| formula | symmetry | case | method | remark | result |
|---|---|---|---|---|---|
| BaMgPt2In | I-4m2 | Ni substituting for Pt, 25% Ni | HSE06 | - | DOS near EF (about ±0.4 eV) 0.426 states/eV per atom |
| LuScS2Br2 | - | iodine atom occupying a bromine lattice site (next to 2 Lu) in a sheet, 1 in every 12 substituted | HSE06 | - | a-axis lattice constant 3.871 Å; b lattice parameter 5.183 Å; thickness t measured between outermost atomic centres 6.272 Å; average distance from the impurity site to the 2 nearest atoms 2.977 Å; relative change in area per atom 0.224 % |
| orthorhombic La2Fe4AsPN2 | Amm2, no. 38 | - | HSE06 | - | volume per atom 16 Å³ per atom |
| (0001) hexagonal VCo3 surface | P63/mmc, no. 194 | 6.0 Å slab | PBEsol | doubtful | average nearest-neighbor distance 2.410 Å; slab thickness between the outermost nuclei 3.960 Å; shortest nearest-neighbor distance 2.380 Å |
| Co6PdPtNi | Cm | - | PET-OMat-S (machine-learned potential) | - | polycrystalline transverse sound velocity 2.779 km/s; θD^el 402.9 K |
| monoclinic TaWO4 | Cm, no. 8 | neutral tungsten on the tantalum site, calculated in a cell of 36 atoms | r2SCAN+D3(BJ) | - | average outward relaxation of the first-neighbor shell around the defect -0.024 Å; maximum atomic displacement in the host lattice 0.037 Å |
| (100) tetragonal CdHg2ZnS4 surface | I-42m, no. 121 | 8.6 Å slab | r2SCAN | - | surface energy σ 0.7 J/m2 |
| AuCu | Pmma | Cd substituting for Au, 1 in 16 | HSE06 | - | substitution energy 0.0 eV |
| Zr2TaFe | - | (110)-oriented film, approximately 9 Å thick | BLYP | doubtful | workfunction 2.9 eV |
| orthorhombic BaAu2GeS2Se2 | P21212, no. 18 | - | DD-r2SCANH | - | computed band gap 1.8 eV |
| (101) tetragonal PdAg4Zn5 surface | P4/mmm, no. 123 | 6.0 Å slab | HSE06 | doubtful: it includes the strain energy of another functional's geometry | surface energy σ 1.1 J/m2 |
| tetragonal LiZn2GaO4 | I-42m, no. 121 | neutral vacancy on the lithium sublattice, 32-atom supercell, elemental reference states | HSE06 | doubtful: it includes the strain energy of another functional's geometry | energy of formation 5.8 eV |